| Formula | Space group | Method | Result | experimental value |
|---|---|---|---|---|
| rhombohedral Mo7WK7O24 | No. 160 | r2SCAN meta-GGA | density 5.29 g cm⁻³; signed distance to the hull of all other phases (positive above) 10 meV/atom; cohesive energy (E_coh) 5.35 eV/atom; D(EF) 0.23 per eV per atom | - |
| MgS | F-43m | r2SCAN meta-GGA | density 2.06 g cm⁻³; signed distance to the hull of all other phases (positive above) 31 meV/atom; cohesive energy (E_coh) 3.98 eV/atom | MgS (Fm-3m): cohesive energy = 4.01 eV per atom (298 K); MgS (cubic, Fm-3m): density = 2.68 g/cm³ (298 K) |
| tetragonal ZnAu4Pt2 | No. 139 | r2SCAN meta-GGA | density 18.20 g cm⁻³; signed distance to the hull of all other phases (positive above) 16 meV/atom; cohesive energy (E_coh) 3.94 eV/atom; D(EF) 0.30 per eV per atom | - |
| monoclinic AuS | No. 14 | r2SCAN+rVV10 | density 9.38 g cm⁻³; signed distance to the hull of all other phases (positive above) 27 meV/atom; cohesive energy (E_coh) 3.51 eV/atom | - |
| monoclinic MoTlKO4 | No. 12 | r2SCAN+rVV10 | density 5.26 g cm⁻³; signed distance to the hull of all other phases (positive above) 1 meV/atom; cohesive energy (E_coh) 4.94 eV/atom | - |
| cubic ordered Zr0.5Ti0.5Os | No. 225 | r2SCAN meta-GGA | density 13.39 g cm⁻³; signed distance to the hull of all other phases (positive above) 64 meV/atom; cohesive energy (E_coh) 7.31 eV/atom; D(EF) 0.15 per eV per atom | - |
| ferroelectric orthorhombic HfO2 | - | r2SCAN meta-GGA | density 10.47 g cm⁻³; signed distance to the hull of all other phases (positive above) 20 meV/atom; cohesive energy (E_coh) 7.80 eV/atom | HfO2 (phase not stated): density = 10.2 g/cm³, cohesive energy = 7.815 eV per atom (heats of formation) |
| monoclinic Ga2Ba6N6HI | No. 6 | r2SCAN meta-GGA | density 4.94 g cm⁻³; signed distance to the hull of all other phases (positive above) 19 meV/atom; cohesive energy (E_coh) 3.97 eV/atom | - |